Computed values

the Mg2 S1 Se1 (11-20) surface (space group R3m) (8.3 Å thin film) was studied in DFT (LDA), where its EA equals 3.73 eV.
the CuPt-ordered In2AsSb (11-20) surface (6.7 Å thin film) was studied in DFT-PBEsol, where its EA equals 4.55 eV.
The (11-20) surface of LuY2Ni3Sb3 (space group P3m1) (4.5 Å film) was studied in DFT-PBE, where its EA equals 3.16 eV.
Within DFT (LDA), the Cd2 Se1 Te1 (11-20) surface (space group R3m) (8.9 Å thin film) is found to have an EA of 4.23 eV.